{"compound": "elementary step CH3C(CH2)OH* + * → CH3C(CH)OH* + H* on Mo(110)", "method": "r²SCAN+rVV10//rev-vdW-DF2", "remark": "not checked against measurements", "energy of reaction with all species adsorbed separately [eV]": -0.62}
{"compound": "clean Ru(0001) surface", "system": "reaction SiH3(NiPr2) → SiH2(NiPr2)* + H* (SiH3(NiPr2) = (diisopropylamino)silane) at a full inhibitor layer of aniline (bound by aniline → C6H6N* + ½ H2; 1.9 per nm²), less one molecule per cell,, 1.57 nm² cell", "method": "rev-vdW-DF2//r²SCAN+rVV10", "remark": "not checked against measurements; other bonds change too", "reaction energy before product desorption, relative to the separated reactants [eV]": -3.99}
{"compound": "elementary step CH3CH2CH2CH3* + * → CH3CH2CH2CH2* + H* on Pt(111)", "method": "optB88-vdW//rev-vdW-DF2", "remark": "not checked against measurements", "energy of reaction with all species adsorbed separately [eV]": 0.00}
{"compound": "reaction Ir(cyclo[CCHCHCHCH])(C2H4)2* → Ir(C2H4)2* + cyclo[CCHCHCHCH]* on Si-terminated IrSi(011) (axes b < a < c)", "method": "r²SCAN+rVV10//rev-vdW-DF2", "remark": "this method puts whole depositions too far uphill", "energy of reaction with all species adsorbed separately [eV]": -0.34}
{"compound": "surface step H2O* + I* → HI* + OH* on the (111) face of iridium", "method": "optB88-vdW//rev-vdW-DF2", "remark": "not checked against measurements", "energy of reaction with all species adsorbed separately [eV]": 1.94}
{"compound": "amorphous hydrogenated silicon carbonitride (a-SiCN:H) containing 39 at.% hydrogen (Si36N22C28H54 model)", "system": "reaction Si-H + HBr → Si-Br + H2 of one molecule with one Si-H bond, at one 1.5 Å bond picked as typical, with the attacked Si bonded to 1 H, 1 N and 2 C, and the leaving H to 1 Si", "method": "rev-vdW-DF2 on r²SCAN+rVV10 geometries", "remark": "the same calculation in r2SCAN+rVV10 missed its lab check on reaction energies; the glass is a bond-switching model", "ΔE_r (free gas + empty glass → reacted glass + free gaseous byproduct, < 0 if favorable) [eV]": -1.03}
{"compound": "loss of one H atom from adsorbed CHCHCHCH to the surface, forming CHCHCHC* and H*, on Si-terminated MoSi2(112) in the tetragonal phase", "method": "rev-vdW-DF2", "remark": "not checked against measurements", "energy of reaction with all species adsorbed separately [eV]": -0.33}
{"compound": "amorphous SiO2 film surface with an areal OH density of 4.1/nm²", "system": "reaction [C6H4N3]* + Ru(EtCp)2 → EtCp* + [C6H4N3]Ru(EtCp) (Ru(EtCp)2 = bis(ethylcyclopentadienyl)ruthenium) at a full inhibitor layer of benzotriazole (bound by benzotriazole + OH* → C6H4N3* + H2O; 2.1 per nm²), less one molecule per cell,, 1.45 nm² cell", "method": "r²SCAN+rVV10", "remark": "not checked against measurements; one patch of a glass that a learned potential made; the reference layer relaxed to a lower form; the slab has a lower form", "reaction energy before product desorption, relative to the separated reactants [eV]": 1.74}
{"compound": "the reaction Sc(C2H5)Cl2* + H* → ScCl2* + C2H6* on Al/Sc-terminated Al3Sc(111)", "method": "optB88-vdW//rev-vdW-DF2", "remark": "this method puts whole depositions too far uphill", "energy of reaction with all species adsorbed separately [eV]": 0.01}
{"compound": "amorphous Ta2O5 film surface with an areal OH density of 4.7/nm²", "system": "reaction [C5H7O2]* + HfCl4 → Cl* + [C5H7O2]HfCl3* at a full inhibitor layer of acetylacetone (enol) (bound by Hacac + OH* → C5H7O2* + H2O; 3.1 per nm²), 1.27 nm² cell", "method": "rev-vdW-DF2//r²SCAN+rVV10", "remark": "not checked against measurements; in the adsorbed product the ligand only bridges to the surface; one patch of a glass that a learned potential made; the slab has a lower form", "reaction energy before product desorption, relative to the separated reactants [eV]": -0.92}
{"compound": "dissociation of adsorbed TaF2 into TaF* and F* on Si-terminated TaSi2(10-12)", "method": "optB88-vdW//rev-vdW-DF2", "remark": "this method puts whole depositions too far uphill", "energy of reaction with all species adsorbed separately [eV]": -0.11}
{"compound": "reaction Al(iPr-amd)I2* → Al(iPr-amd)I* + I* on Al-terminated θ-CuAl2(001)", "system": "iPr-amd: N,N'-diisopropylacetamidinate", "method": "RPBE//rev-vdW-DF2", "remark": "this method puts whole depositions too far uphill", "energy of reaction with all species adsorbed separately [eV]": -0.65}
{"compound": "dissociation of adsorbed SiH3I into SiH2I* and H* on Si-terminated NbSi2(10-12)", "method": "r²SCAN+rVV10//rev-vdW-DF2", "remark": "not checked against measurements; a bond is so stretched that an adsorbate may be little more than its pieces", "energy of reaction with all species adsorbed separately [eV]": -1.39}
{"compound": "elementary step TiNBr* → TiBr* + N* over the TiN(100) facet terminated by both nitrogen and titanium", "method": "r²SCAN+rVV10//rev-vdW-DF2", "remark": "this method puts whole depositions too far uphill", "energy of reaction with all species adsorbed separately [eV]": 3.13}
{"compound": "F-terminated β-Ga2O3(010) (11.6 F/nm²)", "system": "ligand transfer F* + Zn(C2H5)2 → C2H5* + ZnF(C2H5), which hands C2H5 to a top Ga atom (originally bonded to 3 F and 2 O), 1.37 nm² cell", "method": "RPBE//r²SCAN+rVV10", "remark": "not checked against measurements; the surface is metastable, as it has a lower form", "E(adsorbed products) − E(separated reactants) [eV]": -0.26, "energy of the separated products relative to the separated reactants, in the most stable surface configuration found [eV]": -0.60}
{"compound": "clean W(110) surface", "system": "reaction [C5H14NSi]* + HfCp2Me2 → Me* + [C5H14NSi]Hf(C5H5)2Me* (HfCp2Me2 = bis(cyclopentadienyl)dimethylhafnium) at a full inhibitor layer of (dimethylamino)trimethylsilane (bound by SiMe3(NMe2) → SiC5H14N* + ½ H2; 2.0 per nm²), 1.48 nm² cell", "method": "rev-vdW-DF2//r²SCAN+rVV10", "remark": "not checked against measurements; other bonds change too", "reaction energy before product desorption, relative to the separated reactants [eV]": 0.11}